Crystal & Space group & System & Functional & Remark & Result \\
\hline
Mn₄RbO₈ & Cm, No. 8 & - & r2SCAN & - & volume per atom 10.9 Å³ per atom \\
Cs2CuCdGaS4 & Ima2 & - & r2SCAN & - & theoretical density 4.48 g/cm3; E_compound − E_competing phases 33 meV atom⁻¹; E_coh per atom 3.35 eV/atom \\
Ta₂BC & Cmcm, No. 63 & - & r2SCAN & - & theoretical density 14.12 g/cm3; E_compound − E_competing phases 47 meV atom⁻¹; E_coh per atom 8.13 eV/atom; density of states at the Fermi level 0.33 per eV per atom \\
Sn₄GaInK₂ & P2₁, No. 4 & - & r2SCAN+rVV10 & - & theoretical density 5.11 g/cm3; E_compound − E_competing phases 7 meV atom⁻¹; E_coh per atom 2.94 eV/atom \\
TiTaRe2 & Fm-3m & - & r2SCAN, with independent particles & - & extinction coefficient κ of the film at a wavelength of 365 nm 2.64; index of refraction of the film at 365 nm 4.09 \\
VPtO₄ & Pc, No. 7 & - & r2SCAN+U & - & volume per atom 10.2 Å³ per atom \\
h-RuHfP & - & - & r2SCAN & - & lowest principal value of ρ_e-ph at 300 K from the r2SCAN functional 86.15 micro-ohm cm; resistivity anisotropy ρ_max/ρ_min (r2SCAN) 5.50; r2SCAN electron-phonon resistivity at 77 K in the Ziman approximation 35.41 micro-ohm cm; r2SCAN relative temperature coefficient of the electron-phonon resistivity, d(ln ρ)/dT, at 300 K 0.356 % per K; τ_Drude (300 K, r2SCAN) 2.8 fs; intraband plasma energy at the r2SCAN level 3.04 eV \\
Ir₅Tl₃Te₁₀ & C2/m, No. 12 & - & r2SCAN & - & total magnetic moment per atom 0.00 μB per atom \\
nickel monoxide & Fm-3m, No. 225 & temperature: 300, mass of: O, mass: 4.0 & Boltzmann equation in the hybrid HSE06, with O's mass set to 4 & without scattering by spins & lattice thermal conductivity along the b axis at 300 K from the Boltzmann transport equation in HSE06 with the atomic mass of one element changed 84.67 W m⁻¹ K⁻¹; lattice thermal conductivity along the c axis at 300 K (BTE, HSE06) with the atomic mass of one element altered 84.67 W m⁻¹ K⁻¹ \\
InZnSbTe & R3m, No. 160 & - & r2SCAN+rVV10 & - & modulus of rigidity 22 GPa; modulus of elasticity in tension 58 GPa \\
Mg₂Eu₂Sr₃BaSi₄O₁₆ & P2/c, No. 13 & - & HSE06 & - & theoretical E_gap 3.24 eV \\
KSrHfWO6 & F-43m & - & G0W0 from r2SCAN & - & G0W0/r2SCAN relative band narrowing at E_F 12 %; r2SCAN+G0W0 occupied QP bandwidth 0.53 eV; Z(E_F) from r2SCAN-based G0W0 0.59 \\
Al₂MnSb₂Te & P3m1, No. 156 & wavelength: 248 & HSE06 with independent particles, at long wavelengths & - & n(0) (HSE06, IPA) 2.87; Δn(ω→0) (IPA on HSE06 bands) 0.012 \\
Al₃GaS₆(010) surface & Pc, No. 7 & - & r2SCAN & - & ionization energy 6.37 eV \\
Ta5NbRe4 & P4/mmm & (110) surface & r2SCAN & - & E_vac − E_F 4.69 eV \\
Al₂GaBO₆ & Pnma, No. 62 & - & r2SCAN & - & volume per atom 8.6 Å³ per atom \\
WHfBaKO₆ & F-43m, No. 216 & - & r2SCAN+rVV10 & - & theoretical E_gap 0.00 eV \\
SnTl₂TeS₂ & Cmcm, No. 63 & - & r2SCAN+rVV10 & - & total magnetic moment per atom 0.00 μB per atom \\
KYCu2B2S6 & P-3 & - & HSE06 & - & theoretical E_gap 2.97 eV \\
Sn₇CeO₁₆ & P-42₁m, No. 113 & non-spin-polarized & HSE06 & - & theoretical E_gap 3.09 eV \\
SnLaS & P4/nmm, No. 129 & - & r2SCAN+rVV10 & - & hyperbolic bandwidth 0.51 eV; chroma C* 6; lightness index L* 66; a* 5; yellowness (b*) 2; smallest principal plasma frequency ħω_p 1.49 eV \\
Dy6ZnTiO12 & Cm & gap: HSE06, wavelength: 589, thickness: 500 & r2SCAN with independent particles and HSE06's gap, at 589 nm & 4f levels left out & n at 589 nm (for ħω < direct E_g) 1.98; birefringence at 589 nm (if below the direct band gap) 0.035 \\
BaC₃F & P-3m1, No. 164 & - & r2SCAN & - & volume per atom 14.4 Å³ per atom \\
iridium ditelluride & Pnnm, No. 58 & - & r2SCAN+rVV10 & - & total magnetic moment per atom 0.00 μB per atom \\
TaTiB₂ & I4₁md, No. 109 & - & r2SCAN & - & modulus of rigidity 208 GPa; modulus of elasticity in tension 493 GPa \\
Zn₂MgAs₂ & P-3m1, No. 164 & - & HSE06 with spin-orbit coupling where it matters, averaged at 300 K & - & average hole effective mass (HSE06) 0.71 m_e \\
InAgMg₂ & P4/mmm, No. 123 & - & r2SCAN & - & bulk elastic modulus 54 GPa \\
SnGe₄Si₂ & P-1, No. 2 & temperature: 300 & HSE06 & - & HSE06 lattice thermal conductivity κ_lat in the c direction at 300 K from the phonon Boltzmann equation 26.63 W m⁻¹ K⁻¹ \\
Al₃W₅ & P-4m2, No. 115 & - & r2SCAN & - & theoretical density 13.47 g/cm3; E_coh per atom 6.29 eV/atom; density of states at the Fermi level 0.609 per eV per atom \\
V₃Sc₂Ag₃O₁₂ & Ia-3d, No. 230 & temperature: 300 & r2SCAN & - & κ_lat along the highest-conductivity axis (T = 300 K, r²SCAN) 1.18 W m⁻¹ K⁻¹; r2SCAN-BTE orientationally averaged lattice thermal conductivity at 300 K in the isotopically pure limit 1.22 W m⁻¹ K⁻¹; four-phonon scattering fraction for heat-carrying modes at 300 K from the Boltzmann transport equation with r2SCAN 16.0 %; phonon MFP at 50% of cumulative κ_L at 300 K from the Boltzmann transport equation with r2SCAN 1.1 nm; lattice thermal conductivity κ_a at 300 K from r2SCAN BTE calculations 1.18 W m⁻¹ K⁻¹; κ_ph(300 K) parallel to b from the Peierls–Boltzmann equation at the r²SCAN level 1.18 W m⁻¹ K⁻¹ \\
B2P2O7F2 & P-3 & - & r2SCAN & - & theoretical E_gap 7.28 eV \\
RhZn2Al & Fm-3m & - & r2SCAN & - & enthalpy of formation -0.29 eV/atom \\